| compound | space group | case | method | result |
|---|---|---|---|---|
| LaAg10Al2 | Fmmm | - | anisotropic Eliashberg theory in r2SCAN | superconducting temperature by anisotropic Eliashberg theory in r2SCAN, with any correction for spin-orbit coupling 0.0 K |
| In<sub>2</sub>Ti<sub>5</sub>N<sub>3</sub> | R-3m, no. 166 | - | r2SCAN | density 6.37 g/cm³; energy above competing phases 12 meV/atom; cohesive energy 5.61 eV/atom; states at Fermi level 0.59 per eV per atom |
| BaTb<sub>2</sub>Te<sub>4</sub> | Pnma, no. 62 | - | a fit to the RPA's screening (on r2SCAN's bands) | inverse range of the screening 1.17 Å⁻¹ |
| SrZrF<sub>6</sub> | Cmme, no. 67 | temperature: 300 | HSE06 | lattice thermal conductivity along c at 300 K by the Boltzmann equation in HSE06 1.68 W/(m K) |